Sc2InGaN4 (P2_1/m, No. 11) | DFT-r2SCAN | calculated minimum direct band gap 1.839 eV